DFT results

Sulfur on the oxygen site in α-aluminium oxide (charge +1, spin 1/2, about C2 symmetry, nucleus: S with 4 Al at 2.13 to 2.28 Å, part of the defect and with the most spin) was studied in HSE06 (remark: this charge is never the stable one), where its quadrupole coupling constant (QCC) eQV_zz/h for sulfur-33 equals -40.8 MHz, its η equals 0.07, its ∫(ρ↑ − ρ↓) dV over the atom's Voronoi cell equals 0.636 electrons, its site-projected net spin of s character (PAW sphere) equals 0.015 electrons, its spin-up minus spin-down p occupation in the atom's PAW sphere equals 0.442 electrons and its N_d↑ − N_d↓ in the atom's PAW sphere equals 0.001 electrons.

Within HSE06, the nitrogen-sulfur pair (N_C–S_C) in diamond (carbon) (charge 0, spin 1/2, about Cs symmetry, nucleus: S with 3 C at 1.67 to 1.77 Å, part of the defect and with the most spin) (remark: this charge is never the stable one) is found to have a quadrupole coupling constant (QCC) eQV_zz/h for sulfur-33 of 33.4 MHz, a η of 0.54, a ∫(ρ↑ − ρ↓) dV over the atom's Voronoi cell of 0.273 electrons, a site-projected net spin of s character (PAW sphere) of 0.004 electrons, a spin-up minus spin-down p occupation in the atom's PAW sphere of 0.107 electrons and a N_d↑ − N_d↓ in the atom's PAW sphere of 0.090 electrons.